DFT results

We ran r2SCAN+rVV10 on TiO₂:Er,Ta (rutile, 1 Er_Ti + 1 Ta_Ti in 8 f.u.) (lowest-energy configuration found, relaxed to zero stress, space group Cm, parent rutile axes with a ≤ b) (remark: this method missed its lab check; the cell is polar, so this may be a frozen ferroelectric's response; undoped rutile TiO2 comes out much too soft) and found that its wavenumber of the soft transverse optical phonon polarised along a is 26 cm⁻¹, its soft-mode frequency along the b axis is 26 cm⁻¹, its soft-mode wavenumber along c is 87 cm⁻¹, its soft-mode fraction of the ionic dielectric constant along a is 0.39, its soft-mode fraction of the ionic dielectric constant along b is 0.39 and its fractional soft-mode contribution to ε_ion along c is 0.42.